Calculations on ZnMgY (space group Pnma) with DFT-r2SCAN yield an elastic constant C11 of 135 GPa, an elastic constant C12 of 18.8 GPa, an elastic constant C13 of 21.0 GPa, an elastic constant C22 of 103 GPa, an elastic constant C23 of 49.9 GPa and an elastic constant C33 of 100 GPa.